Calculated properties

r²SCAN gives Fe5Rh (space group C2/m) a resistivity–mean free path product along the worst axis of 13.6 ×10⁻¹⁶ Ω m² and a degree of transport spin polarisation of 54 %.